Simulation summary

reaction Ir(cod)(Cp)* → Ir(cyclo[CCH2CH2CHCHCH2CH2CH])(Cp)* + H* on Ir(111) precovered with 5.6 NH per nm², 1.61 nm² cell, cod: 1,5-cyclooctadiene by RPBE//rev-vdW-DF2 (remark: the layer has a lower arrangement that the search missed; the layer rearranges into a higher form than its reference, and a lower one may exist; the search may have missed a lower arrangement of the layer; the reactant is unbound in this method, so this means little) -> E_TS − E_IS, with the adsorbed reactant as initial state 2.09 eV